- As1 Rh1 Y1 (P2_1/m): r2SCAN electronic DOS at the Fermi energy 0.59 per eV per atom
- Cu1 Fe4 Ni15 (P4/mmm): r2SCAN electronic DOS at the Fermi energy 0.62 per eV per atom
- Mg4In (I4/m): r2SCAN electronic DOS at the Fermi energy 0.38 per eV per atom
- Co1 Sn1 Y1 (Pnma): r2SCAN electronic DOS at the Fermi energy 0.53 per eV per atom
- Pd8 Se2 Te1 (C2/m): r2SCAN electronic DOS at the Fermi energy 0.54 per eV per atom
- Y2Ru3Pd (R-3m): r2SCAN electronic DOS at the Fermi energy 0.48 per eV per atom
- CaCu5-type NdPt5: r2SCAN electronic DOS at the Fermi energy 0.65 per eV per atom
- TaVMo2 (Pmma): r2SCAN electronic DOS at the Fermi energy 0.66 per eV per atom
- Ag5 Ga4 In2 (C2/m): r2SCAN electronic DOS at the Fermi energy 0.32 per eV per atom
- Ir1 Rh2 Sn4 (C2/m): r2SCAN electronic DOS at the Fermi energy 0.40 per eV per atom
- Au2 Cu1 Ta1 (P4mm): r2SCAN electronic DOS at the Fermi energy 0.61 per eV per atom
- Co3 Pd1 Sb12 (R-3): r2SCAN electronic DOS at the Fermi energy 0.27 per eV per atom